- ZnFe2HfO6 (R3): PET-OMat-S (machine-learned potential) stiffness matrix element C44 58.91 GPa, polycrystalline Poisson's ratio ν (Hill average) 0.326, longitudinal acoustic velocity (polycrystalline average) 6.213 km/s, transverse wave speed cT in a polycrystalline solid 3.160 km/s, elastic-constant Debye temperature TD 471.5 K